DFT results

## MoO2Br2 adsorbed on Si-terminated tetragonal MoSi2(112)
optB88-vdW//rev-vdW-DF2 results
remark: the same calculation in rev-vdW-DF2 missed its lab check; some starts fell apart, so it may be short-lived
adsorbate binding energy (negative = attractive): -3.10 eV
reaction energy to form it from solid molybdenum and gaseous HBr, H₂O and H₂: -4.07 eV

## product complex of the gas-phase abstraction TiCpCl3 + H → TiCpCl2 + HCl, doublet state
PBE0-D3(BJ)//ωB97X-D3(BJ) results
remark: not checked against measurements
ΔH_298 with respect to the isolated reactants: -110.3 kJ/mol

## a free-standing (-111) film of 8 cation layers cut from monoclinic (P21/c) HfO2, with 4 H2O taken up on each face per 44 Å² cell
r2SCAN+rVV10 results
remark: not checked against measurements; some molecules are loosely bound and turn easily; sensitive to the arrangement of H; the k-mesh can miss a band edge
bulk-referenced electron affinity (average of the two surfaces): 0.92 eV

## gas-phase dissociative ionization e⁻ + SeCl(SMe) → SeCl + SMe⁺ + 2 e⁻
ωB97M-V//ωB97X-D3(BJ) results
remark: not checked against measurements
thermochemical threshold Eth(0 K): 11.58 eV

## Zn at the Σ17 (530)[001] symmetric tilt grain boundary in bcc Mo, one solute atom per 0.87 nm²
r²SCAN results
remark: this method missed its lab check
E_seg at the most favorable segregation site, relative to a substitutional site in bulk Mo (negative if bound): -0.55 eV

## amorphous InGaZnO4, Ga atom (with a share of the trapped electrons; neighbours O at 1.85, 1.90 and 1.93 Å; nearest metal In at 2.91 Å; 3.12 Å from the defect) at an O vacancy holding one H (charge -1; as H on metal; the missing O was bonded to 2 In and 1 Ga; nearest metals In at 1.9 Å, In at 2.5 Å, Ga at 3.1 Å, Ga at 3.7 Å and Ga at 3.8 Å)
HSE06 ΔSCF on r2SCAN geometries results
remark: not checked against measurements; a learned potential made the glass; it may ionize in a larger cell; metals trap two of the electrons, and in HSE06 such forms are almost never as stable as charge +1; without the cell's charged background, about 0.2 eV higher per unit of positive charge
ΔEB(Ga 2p) with respect to the pristine-film Ga average: -1.24 eV

## one Cu atom on free-standing graphene with a divacancy whose 4 rim atoms are each terminated by one H
r2SCAN+rVV10 results
remark: this method missed its lab check
binding strength at the deepest site, measured from the isolated atom (positive if bound): 0.93 eV
saddle-point energy for passing through, measured from the free-atom limit: -0.19 eV
energy at the most stable site relative to bulk Cu: 3.21 eV
transition-state energy of through-layer migration, bulk copper as reference: 3.95 eV
relative energy of the deepest site (zero: adatom on pristine sheet): -0.30 eV
ΔETS for passing through the sheet (ref. adatom on pristine sheet): 0.44 eV

## clean TiN(100), RuO4 adsorbed on a full inhibitor layer of benzotriazole (bound by benzotriazole → C6H4N3* + ½ H2; 5.0 per nm²), supercell area of 1.78 nm²
optB88-vdW//r2SCAN+rVV10 results
remark: not checked against measurements; it binds more strongly between the inhibitors; the adsorbed precursor is ionized, so this holds only at about one per cell
adsorption energy for molecular (undissociated) adsorption, negative if favorable: -0.82 eV

## Pca2_1 Hf₀.₅Zr₀.₅O₂ (100) slab in vacuum (6 cation layers), polarization along c, alternating Hf and Zr planes, 1 O per 26 Å² cell on each surface replaced by 2 Cl each
HSE06 on r2SCAN+rVV10 geometries results
remark: not checked against measurements
E_surf (mean of both faces, relative to the crystal and free HCl and H2O at 0 K): 1.03 J/m2
total energy referenced to the monoclinic (P21/c) bulk crystal and isolated HCl and H₂O at T = 0 K: 340.5 meV per cation
E_rel of the parent crystal (reference: bulk monoclinic P21/c): 66.5 meV per cation
E(products) − E(reactants) per O replaced by 2 Cl when the clean slab reacts with HCl and liberates H₂O: -0.662 eV
ΔE_vac (P+ surface minus P− surface): -0.33 eV
ionisation energy minus that of the adsorbate-free film (taken from the bulk valence band edge, mean of both sides): 1.32 eV

## CH₃NCCH₂(ads) → CH₂CNCH₂(ads) + H(ads) on Si-terminated IrSi(011) (axes b < a < c)
harmonic transition-state theory on r2SCAN+rVV10//rev-vdW-DF2 results
remark: the same calculation in rev-vdW-DF2 missed its lab check on barriers
log₁₀ of the forward rate constant kf (s⁻¹) at 200 °C: -3.3
log₁₀ of the forward rate constant kf (s⁻¹) at 300 °C: -0.5
log₁₀ of the forward rate constant kf (s⁻¹) at 400 °C: 1.4
common logarithm of the rate constant of the back reaction in s⁻¹ per site, at 300 °C and unit coverages: 5.1
log10 of the probability of reaction per surface impingement from the gas at 300 °C: 0.0

## gaseous FeCp(CO)⁺, quintet, cation of: carbonyl(cyclopentadienyl)iron
ωB97M-V//ωB97X-D3(BJ) results
remark: a ground state's spin is unsure
electronic energy of the S = 1 state relative to the S = 2 state: 0.21 eV

## a free-standing (10-10) film of 6 cation layers cut from wurtzite (P63mc) ZnO, 2×1 cell, with 3 HF taken up on each face per 34 Å² cell
one-shot HSE06 on r2SCAN+rVV10 orbitals and geometries results
remark: not checked against measurements; sensitive to the arrangement of H
ionisation energy minus that of the adsorbate-free film (taken from the bulk valence band edge, mean of both sides): 0.15 eV

## wurtzite Al0.67Sc0.33N with P on 4.17% of the anion sites, stress-free, one quasi-random Al32Sc16P2N46 cell
r2SCAN+rVV10 results
open-circuit longitudinal sound velocity along the c axis: 9.01 km/s

## Co(cyclo[C(CHCH3)CHCHCHCH])(EtCp) adsorbed on Si-terminated CoSi2(111) precovered with 16.1 Si per nm², 1.49 nm² cell
optB88-vdW//rev-vdW-DF2 results
remark: the same calculation in rev-vdW-DF2 missed its lab check on clean surfaces
formation energy (reference species: Co(s), CH₄(g), H₂(g)): 12.79 eV
change in adsorbate binding energy from the clean surface (positive = weakened, negative = strengthened): -0.16 eV

## h-boron nitride (P6₃/mmc, hexagonal), V_B, at the measured lattice, charge -3, atom: B with 3 N at 1.39 to 1.48 Å, 3.4 Å from the defect
HSE06 ΔSCF on r2SCAN geometries results
remark: such values missed their lab check, which had only other elements
EB(B 1s) − EB(B 1s, perfect crystal): -2.90 eV

## electron-induced loss of a singly charged bromine cation from gas-phase LaBr₂(NH₂) leaving neutral LaBr(NH₂) and 2 free electrons
r2SCAN-D4//ωB97X-D3(BJ) results
remark: not checked against measurements
thermochemical threshold Eth(0 K): 16.58 eV

## HCl/ZrN(100), clean surface, coverage 0.73 per nm², reacted: split into Cl (on Zr) and H (on Zr), 1 Cl-H bond opened
rev-vdW-DF2 results
remark: the program warned about an electronic state
shortest adsorbate–surface Cl–Zr distance: 2.48 angstrom

## gas-phase dissociative electron attachment e⁻ + Ru(C6H6)(chd) → Ru(chd)⁻ + C6H6, chd: 1,3-cyclohexadiene
PBE0-D3(BJ)//ωB97X-D3(BJ) results
remark: not checked against measurements
thermochemical threshold Eth(0 K): 2.63 eV

## gaseous Si(NMe2)(OMe), name: (dimethylamido)(methoxo)silicon
r2SCAN-D4//ωB97X-D3(BJ) results
remark: not checked against measurements
ionisation energy (vertical): 8.30 eV
adiabatic ionization energy (AIE): 7.79 eV

## monoclinic zirconium dioxide (P2₁/c, monoclinic), Ge_Zr-Fᵢ pair, net charge -1, at the O lattice position having 3 Zr atoms 2.05 to 2.16 Å away
r²SCAN results
remark: such values missed their lab check
initial-state O 1s core-level binding energy shift relative to the pristine crystal for an atom 3.2 Å from the defect center: -0.37 eV
initial-state O 1s core-level binding energy shift relative to the pristine crystal for an atom 3.3 Å from the defect center: -0.22 eV
initial-state O 1s core-level binding energy shift relative to the pristine crystal for an atom 3.5 Å from the defect center: -0.35 eV
initial-state O 1s core-level binding energy shift relative to the pristine crystal for an atom 3.7 Å from the defect center: 0.49 eV
initial-state O 1s core-level binding energy shift relative to the pristine crystal for an atom 3.8 Å from the defect center: -0.35 eV

## an O vacancy in amorphous In-Ga-Zn oxide (In:Ga:Zn = 1:1:4), 156-atom sample no. 2, Fermi level at the conduction band minimum, against ½O2
r²SCAN results
remark: a learned potential made the glass; not checked against measurements; corrected for the glass's own relaxation
ΔEf(min) + ΔEm(long-range) for charge state +2: 3.20 eV

## two-atom system of uncharged I and Ta in free space, lowest-lying state found, classical elastic scattering, repulsive part of the interaction, vs. relative kinetic energy
scalar-relativistic ωB97M-V results
remark: not checked against measurements
momentum-transfer cross section at 100 eV: 5.89 Å²
momentum-transfer cross section at 300 eV: 3.74 Å²
momentum-transfer cross section at 1000 eV: 2.11 Å²
momentum-transfer cross section at 3000 eV: 1.19 Å²

## amorphous SiO₂ surface bearing 4.1 OH groups per nm², reaction Ru(tmm)(CO)3 → Ru(tmm)(CO)2* + CO (Ru(tmm)(CO)3 = tricarbonyl(trimethylenemethane)ruthenium) at a full inhibitor layer of (tert-butyl)(dimethylamino)dimethylsilane (bound by SiMe2(tBu)(NMe2) + H* → SiC6H15* + C2H7N; 2.1 per nm²), less one molecule per cell,, 1.45 nm² surface unit cell, gas-phase pressure of 10 Pa
transition-state theory on HSE06-D3(BJ)//r2SCAN+rVV10 results
remark: not checked against measurements; one patch of a glass that a learned potential made; the slab has a lower form; with estimated vibrations
log10 of the net rate per site in s⁻¹ at 150 °C, ignoring competing reactions: -15.8
log10 of the net rate per site in s⁻¹ at 250 °C, ignoring competing reactions: -13.2
log10 of the net rate per site in s⁻¹ at 350 °C, ignoring competing reactions: -11.3

## bare Co(0001), Cl atom (in Cl2MoO; bonded to Mo, and to Co of the surface) of reacted MoOCl4 (split into Cl2MoO (on Co) and 2 × Cl (on Co)), coverage 1.19 per nm²
PBEsol ΔSCF on r2SCAN+rVV10 geometries results
remark: not checked against measurements; other products may be lower
chemical shift of the chlorine 2p3/2 binding energy relative to chlorine bonded to molybdenum in MoOCl₄ vapour, corrected by adding the work function of the adsorbate-free surface: -1.95 eV

## amorphous In-Ga-Zn oxide (In:Ga:Zn = 1:3:2), Ga atom (neighbours O at 1.80, 1.83 and 1.88 Å; H at 1.63 Å; nearest metal Ga at 3.05 Å; 1.63 Å from the defect) at an O vacancy holding two H (charge 0; as two H on metals; the missing O was bonded to 2 Ga and 1 Zn; nearest metals Ga at 1.9 Å, Ga at 2.0 Å, Zn at 2.2 Å, Ga at 3.1 Å and Ga at 3.2 Å)
HSE06 on r2SCAN geometries results
remark: such values missed their lab check; a learned potential made the glass
⁷¹Ga quadrupole coupling C_Q (eQV_zz/h): 25.2 MHz
electric field gradient asymmetry parameter: 0.37

## Mo/Si-terminated A15 Mo3Si(100) under a thin melt-quenched Al2O3 layer, overlayer of 52 atoms/nm², configurational average (n = 2), 95 Å² surface supercell
r²SCAN results
remark: a learned potential made the layer
average Mo–Al bond length between deposited atoms and the substrate: 2.95 angstrom
average Mo–O bond length between deposited atoms and the substrate: 2.21 angstrom

## amorphous In-Ga-Zn oxide (In:Ga:Zn = 3:1:1), O atom (bonded to 2 In, 1 Ga and 1 Zn; 2.94 Å from the defect) at an O vacancy holding one H (charge +1; as H on metal; the missing O was bonded to 2 In and 2 Zn; nearest metals Zn at 1.8 Å, In at 2.2 Å, Zn at 2.6 Å, In at 3.1 Å and Ga at 3.1 Å)
r²SCAN results
remark: such values missed their lab check; a learned potential made the glass
C_Q (e²qQ/h) of ¹⁷O: 1.78 MHz
electric field gradient asymmetry parameter: 0.74

## aluminum-doped Hf₀.₅Zr₀.₅O₂, monoclinic P21/c polymorph, 18.8% cation-site substitution, 4.69% of O sites vacant as compensation, relaxed lattice parameters and positions (zero stress), one Hf₁₃Zr₁₃Al₆O₆₁ SQS, no configurational averaging
HSE results
remark: not checked against measurements
shortest axis of the pseudocubic unit cell: 5.056 angstrom
bpc (apc ≤ bpc ≤ cpc): 5.127 angstrom
largest pseudocubic lattice parameter: 5.219 angstrom

## an isolated pair of neutral H and Pd atoms, lowest electronic state found, classical scattering by the repulsive part of the potential, by centre-of-mass energy
scalar-relativistic Hartree-Fock results
remark: not checked against measurements
momentum-transfer cross section at 100 eV: 1.02 Å²
momentum-transfer cross section at 300 eV: 0.510 Å²
momentum-transfer cross section at 1000 eV: 0.185 Å²
momentum-transfer cross section at 3000 eV: 0.0588 Å²

## a-C:H network whose H atomic fraction is 36% (represented by C₉₆H₅₄), reaction C=C + H2O → C(OH)-CH of one molecule with one C=C bond, lowest among the bonds of this kind examined
r2SCAN on r2SCAN+rVV10 geometries results
remark: the same calculation in r2SCAN+rVV10 missed its lab check on reaction energies; the glass is a bond-switching model
reaction energy relative to the gas-phase molecule and the pristine glass (negative = exothermic): -0.70 eV

## silicon, C_Si-V_Si pair, charge +1, spin 1/2, about C3v symmetry, nucleus: Si with 4 Si at 2.35 to 2.41 Å, 3.75 Å from the atom with the most spin, mean of 6 alike
r2SCAN on HSE06 geometries results
remark: sensitive to the k-mesh
atomic spin population (Voronoi partitioning): 0.011 electrons

## pristine C54 TiSi₂(001), surface Ti atom (bonded to 7 Si, and to O of the adsorbate; 0.1 Å below the adsorbate-free surface's top heavy atom) beside reacted O3 (split into 3 × O (on Si and Ti)), θ = 0.64 nm⁻²
r2SCAN ΔSCF on r2SCAN+rVV10 geometries results
remark: its lab check passed, but had no case like this; the thin slab distorts; the surface is metastable, as it has a lower form; its calibration, in a metal, may not carry over; other products may be lower
Ti 2p3/2 core-electron binding energy (CEBE) from EF on a scale anchored to one measured line: 453.73 eV